1. Al5V2 in #127, +0.5% (001) biaxial strain: GGA-PBEsol unit-cell parameter a 8.997 angstrom, unit cell dimension c 2.689 angstrom, crystallographic density D_x 3.614 g/cm3, mean nearest-neighbour distance 2.672 angstrom, minimum first-shell distance around Al 2.649 angstrom, longest Al bond length in the first coordination shell 2.937 angstrom
2. GaScO3 in #161, 2.5 GPa: GGA-PBE unit-cell parameter a 5.197 angstrom, unit cell dimension c 13.84 angstrom, crystallographic density D_x 5.008 g/cm3, mean nearest-neighbour distance 1.968 angstrom, minimum first-shell distance around Sc 2.065 angstrom, longest Sc bond length in the first coordination shell 2.176 angstrom
3. VHfN2 in #47: GGA-PBE unit-cell parameter a 3.099 angstrom, lattice parameter b 3.135 angstrom, unit cell dimension c 4.378 angstrom, crystallographic density D_x 10.05 g/cm3, mean nearest-neighbour distance 2.189 angstrom, minimum first-shell distance around N 2.189 angstrom
4. Nb2S5 in #139, 4 GPa: GGA-PBEsol unit-cell parameter a 6.449 angstrom, unit cell dimension c 10.38 angstrom, crystallographic density D_x 2.663 g/cm3, mean nearest-neighbour distance 2.267 angstrom, minimum distance from Nb to any other atom 2.207 angstrom